| Compound | Space group | System | Functional | Remark | Result |
|---|---|---|---|---|---|
| diffusion of the Si self-interstitial along the (112)[1-10] symmetric tilt grain boundary in C11b MoSi2 | - | - | DFT-PBEsol | not checked against measurements | migration barrier (along [1-10]) 1.52 eV; migration barrier (along [11-1]) 1.14 eV; migration barrier in the easiest direction minus the bulk's 0.72 eV; migration barrier in the easiest direction minus the bulk's, plus the segregation energy -3.92 eV |
| bond scission in Ta(NH2)(HF)F3* to give Ta(NH2)F3* and HF* on the N-terminated ε-TaN(10-11) slab | - | - | harmonic transition-state theory on rev-vdW-DF2 | this method missed its lab check on barriers; freeing the products takes more than this barrier; a reactant or product has no intact minimum | log10 of the forward rate constant in s⁻¹ (200 °C) 11.7; log10 of the forward rate constant in s⁻¹ (300 °C) 11.9; log10 of the forward rate constant in s⁻¹ (400 °C) 12.1 |
| hydrogen-transfer step CH3OH* + Me-amd* → CH3O* + HMe-amd* over Ru(0001) | - | HMe-amd: N,N'-dimethylacetamidine, Me-amd: N,N'-dimethylacetamidinate | optB88-vdW//rev-vdW-DF2 | the same calculation in rev-vdW-DF2 missed its lab check | activation barrier from the separately adsorbed reactants 0.14 eV |
| WGe2 | #62 | r2SCAN structure, axes b < a < c | DFT-r2SCAN | - | mean Fermi velocity 4.06 ×10⁵ m/s |
| gas-phase dissociative electron attachment e⁻ + SnF4(NHMe2) → SnF3(NHMe2)⁻ (as loosely held pieces) + F | - | - | PBE0-D3(BJ)//ωB97X-D3(BJ) | not checked against measurements | thermochemical threshold energy at 0 K 1.36 eV |
| [In(C8H5O4)(OH)(H2O)4]⁺ in aqueous solution | - | octahedral, singlet, ligand bound by 1 carboxyl O, protonated at carboxyl O; ligand, in any protonation state: phthalate | ωB97M-V/SMD//B3LYP-D4 with no outer waters | - | Wiberg bond order from In to the ligand's carboxyl O 0.37; Wiberg bond order from In to hydroxide 0.61; lowest Wiberg bond order from In to water 0.27; highest Wiberg bond order from In to water 0.30 |
| Cu2O(100) with 5.6 bridging OH per nm² (a model of copper's native oxide) | - | reaction Hf(NMe2)4 → Hf(NMe2)3* + NMe2* (Hf(NMe2)4 = tetrakis(dimethylamido)hafnium) at a full inhibitor layer of ethanol (bound by EtOH + OH* → C2H5O* + H2O; 5.6 per nm²), 1.43 nm² cell, gas at 10 Pa | transition-state theory on HSE06-D3(BJ)//r2SCAN+rVV10 | not checked against measurements; a surface atom is drawn up, over an unknown barrier; from a constrained structure, not a true saddle; the final products' energy is unknown; with estimated vibrations | log10 of the net rate per site in s⁻¹, ignoring competing reactions (150 °C) -55.2; log10 of the net rate per site in s⁻¹, ignoring competing reactions (250 °C) -45.7; log10 of the net rate per site in s⁻¹, ignoring competing reactions (350 °C) -39.2 |
| α-quartz SiO2 | #154 | P_Si-O_i complex, charge +1, atom: P with 4 O at 1.52 to 1.58 Å, part of the defect | PBEsol ΔSCF on r2SCAN geometries | such values missed their lab check, which had only other elements | core-level P 2p binding-energy shift (relative to P on Si's site at charge +1) -0.17 eV |
| amorphous Al2O3 surface bearing 7.2 OH groups per nm² | - | Mo(C6H6)2 adsorbed on a full inhibitor layer of (dimethylamino)trimethylsilane (bound by SiMe3(NMe2) + H* → SiC3H9* + C2H7N; 2.7 per nm²), 1.11 nm² cell, gas at 10 Pa | transition-state theory on r2SCAN+rVV10 | not checked against measurements; a structure isn't fully relaxed; one patch of a glass that a learned potential made; the slab has a lower form; with estimated vibrations | log10 of the equilibrium fractional coverage by the intact molecule, ignoring reactions (250 °C) -7.3 |
| Si(111), with one H on each top Si atom | - | O atom (in C2H5O2; bonded to C, and to Si of the surface) of reacted acetic acid (turned into C2H5O2 (with H from the slab, on Si)), coverage 0.87 per nm² | HSE06 ΔSCF on r2SCAN+rVV10 geometries | other products may be lower | core-level O 1s binding energy (from the vacuum level of the adsorbate-free surface, calibrated to one measured line) 536.36 eV |
| RuCl4(ad) + Al(N(CH3)2)2(ad) → RuCl3(ad) + Al(N(CH3)2)2Cl(ad) on RuAl(100) (Al-terminated) | - | - | rev-vdW-DF2 | close to its periodic image, so may depend on the cell's size | Ru-Cl distance in the transition state (breaking bond) 2.72 Å; Al-Cl distance in the transition state (forming bond) 2.89 Å; magnitude of the transition state's imaginary frequency (rigid slab) 91 cm-1; net Bader charge on the adsorbate in the transition state -2.69 e; zero-point correction to the forward barrier 0.00 eV |
| W (110), bare | - | reaction [C2H3O2]* + AlMe2(OiPr) → Me* + [C2H3O2]AlMe(OiPr)* (AlMe2(OiPr) = isopropoxodimethylaluminium) at a full inhibitor layer of acetic acid (bound by AcOH → C2H3O2* + ½ H2; 7.4 per nm²), less one molecule per cell,, 1.48 nm² cell, gas at 10 Pa | transition-state theory on rev-vdW-DF2//r2SCAN+rVV10 | not checked against measurements; the product can fall back, so it assumes a further step that takes 1 s; with estimated vibrations | log10 of the net rate per site in s⁻¹, ignoring competing reactions (150 °C) -30.2; log10 of the net rate per site in s⁻¹, ignoring competing reactions (250 °C) -27.5; log10 of the net rate per site in s⁻¹, ignoring competing reactions (350 °C) -25.6 |
| hydrogen interstitial defect in a-Ga-Zn-O, Ga/Zn = 5/1 | - | - | DFT-r2SCAN | a learned potential made the glass; not checked against measurements; the RPA puts such levels lower in energy; some of its traps are shallow in r2SCAN, and may ionise in a larger cell | standard deviation over sites of the transition level (+1/-1) 0.17 eV; standard deviation over sites of the transition level (+1/-1, after any downhill hop at each charge) 0.17 eV |
| Ga-doped layered hexagonal Al0.67Sc0.33N (8.33% of cation sites, layers held flat) | - | clamped to the wurtzite phase's (0001) plane at -2% biaxial strain, one quasi-random Al28Sc16Ga4N48 cell | r2SCAN+rVV10 | - | volume per cation site 20.58 Å³; c/a ratio 1.449; mean in-plane stress (positive if tensile) -38.7 GPa |
| bare, unpassivated (-111) surface of the monoclinic polymorph of HfO2 | - | surface Hf atom (bonded to 6 O, and to N of the adsorbate; 0.9 Å below the adsorbate-free surface's top heavy atom; one of 3 alike) beside the adsorbed product of the step HfCp(NMe2)3 → Hf(C5H5)(NMe2)2* + NMe2*, coverage 0.76 per nm² | r2SCAN on r2SCAN+rVV10 geometries | the product may have lower forms | Bader charge of Hf (ground state) 2.62 e; Bader charge of Hf (with the core hole, counting its charge) 2.74 e; range of the initial-state Hf 4f7/2 shifts over the like atoms (highest less lowest) 0.20 eV |
| amorphous oxide with a metal composition of In:Ga:Zn = 1:3:6 | - | O atom (bonded to 1 Ga and 3 Zn; 3.90 Å from the defect) at an O vacancy (charge +2; the missing O was bonded to 1 In and 2 Zn; nearest metals In at 2.1 Å, Zn at 2.3 Å, Zn at 3.0 Å, Ga at 3.3 Å and Zn at 3.4 Å) | DFT-r2SCAN | such values missed their lab check; a learned potential made the glass | quadrupole coupling C_Q of ¹⁷O -3.49 MHz; field-gradient asymmetry η 0.34 |
| ionizing electron–TaCl(NH2) collision in the gas phase that yields the TaCl cation, a neutral NH2 fragment and 2 free electrons | - | - | PBE0-D3(BJ)//ωB97X-D3(BJ) | not checked against measurements; a ground state's spin is unsure | thermochemical threshold energy at 0 K 11.92 eV |
| RhAl | #221 | point defect Rh_i | PBEsol + defect scattering theory | not checked against measurements; a host atom left its site as it relaxed | residual resistivity in the dilute limit 44.8 μΩ cm per at.% |
| 4H-SiC | P63mc | Ag on Si's site, on the hexagonal site of Si, net spin 2 μB at charge +1 and 3 μB at charge 0 | DD-r2SCAN + one-dimensional multiphonon theory with HSE06 coupling | such values missed their lab check badly, and real capture can be far faster | direct multiphonon capture cross-section at 300 K (hole capture at charge 0) 3.6e-15 cm² |
| the aqueous oxidation of the Si-Sn bond of SiH3-SnH3 (a cluster model of SiGeSn) by H2O2 | - | 3 further explicit waters, etchant at 1 mol/L, multistep oxidation | r2SCAN-D4/SMD//B3LYP-D4 | this method missed its lab check | Gibbs energy barrier at 25 °C (largest rise from the reactants or any minimum reached first) 88.0 kJ/mol; log10 of the Eyring rate per bond in s⁻¹ (25 °C, 1 mol/L of etchant) -2.6 |
| protonolysis reaction ScCl3 + HN(CH3)2 → Sc(N(CH3)2)Cl2 + HCl in the gas phase | - | - | collision-limit rate theory on PW6B95-D3(BJ)//ωB97X-D3(BJ) | the same calculation in ωB97M-V missed its lab check on rates; no saddle was found, and the real rate may be far lower; the pair may be trapped as a complex | log10 of an upper bound on the rate constant in cm³ molecule⁻¹ s⁻¹ (100 °C, high-pressure limit) -21.4; log10 of an upper bound on the rate constant in cm³ molecule⁻¹ s⁻¹ (200 °C, high-pressure limit) -19.0; log10 of an upper bound on the rate constant in cm³ molecule⁻¹ s⁻¹ (300 °C, high-pressure limit) -17.4; log10 of an upper bound on the rate constant in cm³ molecule⁻¹ s⁻¹ (400 °C, high-pressure limit) -16.3 |
| tetragonal-phase WSi2(110) / TiN(111) (Ti-terminated) coincidence interface containing interstitial F | - | most stable interstitial site, one solute atom per 0.71 nm², matched at 4:9 surface cells, rotated by 0.2°, TiN strained by 1.2% and 0.4% | DFT-r2SCAN | not checked against measurements; an idealized interface, with no sites tried inside the TiN | segregation energy from an interstitial site in bulk WSi2 (negative if bound) -4.61 eV |
| hydroxylated wurtzite ZnO(0001), with 5.6 bridging OH per nm² | - | band of the O-H stretch of OH bonded to three Zn (6 modes per cell), 1.1 nm² cell | r2SCAN+rVV10 | such values missed their lab check in r2SCAN+rVV10; the slab has an unscreened polarization field | harmonic wavenumber (intensity-weighted mean) 3799 cm-1; anharmonic wavenumber (Morse estimate) 3608 cm-1; harmonic wavenumber with D in place of H 2766 cm-1 |
| CH3NH2 adsorbate on CoSi2(111), Si-terminated | - | - | optB88-vdW//rev-vdW-DF2 | the same calculation in rev-vdW-DF2 missed its lab check on binding energies | harmonic free energy of adsorption at 10 Pa (200 °C) 0.11 eV; harmonic free energy of adsorption at 10 Pa (300 °C) 0.35 eV; harmonic free energy of adsorption at 10 Pa (400 °C) 0.59 eV |
| attack by H2O2, with retention of its O–O bond, that ruptures the Mo–O bond of a MoO2(OH)-OMoO2OH cluster representing MoO3 in aqueous medium | - | 3 further explicit waters, etchant at 1 mol/L, a path on which the metal first binds the new group | LC-ωPBE-D3(BJ)/SMD//B3LYP-D4 | this method missed its lab check; in ωB97M-V/SMD it lies below a neighboring minimum, so is no barrier from that side; includes the metal's uptake of water; the metal may hold too few waters; forms with a further bridge, which can be much lower, were left out | Gibbs energy of the second transition state relative to the separated reactants (H transfer, 25 °C) 28.0 kJ/mol |
| amorphous-phase Ga2O3 | - | Ga atom (bonded to 5 O at 1.85 to 2.24 Å), defect-free, quenched sample 3 | DFT-r2SCAN | such values missed their lab check; a learned potential made the glass; the sign means little, as η is near 1 | quadrupole coupling C_Q of ⁷¹Ga -15.9 MHz; field-gradient asymmetry η 0.92 |
| gaseous SiF3(OtBu) | - | name: (tert-butoxy)trifluorosilane | PBE0-D3(BJ)//ωB97X-D3(BJ) | not checked against measurements | vertical ionization energy 10.96 eV; adiabatic ionization energy 9.99 eV; adiabatic electron affinity (the anion is in loosely held pieces) 0.25 eV; anion vertical detachment energy (the anion is in loosely held pieces) 3.33 eV |
| slab model of the orthorhombic Pca21 ZrO2 (101) surface (free-standing, 8 cation layers) | - | polar axis c, with 1 × (OH⁻ added on the positive face and H⁺ added on the negative face) per 37 Å² cell | r2SCAN+rVV10 | not checked against measurements; sensitive to the arrangement of H; the k-mesh can miss a band edge | ionisation energy (polarization's positive face) 6.18 eV; ionisation energy (polarization's negative face) 6.13 eV; electron affinity (polarization's positive face) 2.08 eV; electron affinity (polarization's negative face) 2.02 eV; theoretical band gap (counting any surface states) 4.1 eV |
| N3≡Ga• dangling bond near the SiO2/Al0.25Ga0.75N polar-face interfaces | - | 0.6 Å into the Al0.25Ga0.75N from interface 1, the metal face, (0001), of Al0.25Ga0.75N against SiO2, total charge 0, reaction: among the atoms of Ga• + HF, a step that breaks O-H and forms O-H | DFT-HSE06 | one path at one site in one model; not checked against measurements | energy of the final state relative to the neutral dangling bond alone and HF in the gas -0.37 eV; reaction energy from separated reactants to separated products 0.65 eV |
| OSG (SiCOH) with one methyl group per Si atom (modeled as Si22C22O33H66) | - | reaction Si-CH3 + H2O → Si-OH + CH4 of one molecule with one Si-CH3 bond, at one 1.84 Å bond picked as typical, with the attacked Si bonded to 3 O and 1 C, and the leaving C to 3 H and 1 Si at angles of 111°, 111° and 111° to the bond | PBE0-D3(BJ) on r2SCAN+rVV10 geometries | not checked against measurements; the glass is a bond-switching model | energy of the molecule beside the bond before it reacts (relative to the free gas and the empty glass) -0.51 eV |
| one Mo adatom on strained Ti(0001) (ε_xx = ε_yy = +1.5%) | - | - | DFT-PBEsol | functionals disagree on its spin | distance to the nearest Ti atom (at its lowest site) 2.35 Å; height above the clean surface's outermost atom (at its lowest site) 1.50 Å; magnitude of its Hirshfeld spin moment (at its lowest site) 0.01 μB |
| unsupported ultrathin film of rutile-phase TiO2 (P42/mnm) consisting of 4 cation planes parallel to (110) | - | 2×1 cell, with 2 × (O replaced by 2 F) on each face per 38 Å² cell | r2SCAN+rVV10 | not checked against measurements | surface energy (mean of both faces, relative to the crystal and free HF and H2O at 0 K) -0.4 J/m2; energy change from the bare film (per O replaced by 2 F, taking up HF and giving off H2O, negative if favorable) -1.444 eV; magnitude of the difference between its faces' vacuum levels 0.00 eV; change in ionisation energy from the bare film (from the bulk band edge, mean of both faces) 1.37 eV |